First-principles data

SrTiO3 in the perovskite structure with 1 Ca and 1 Zr substituting for Sr and Ti, respectively, per 8 f.u., one SQS realization, zero-stress geometry, s.g. P1 by r2SCAN+rVV10 (remark: not checked against measurements) => Ca-site ECoN 9, largest calcium shift from the ideal position 0.24 Å, average bond length d_av of Ti 1.947 Å, minimum first-shell bond length R_min of Ti 1.868 Å, Ti-site ECoN 5.7, largest titanium shift from the ideal position 0.14 Å